First-principles data

crystal	space group	method	remark	average volume per atom [Å^3/atom]
Co3Cr	Pm-3m	DFT-PBEsol	doubtful	10.3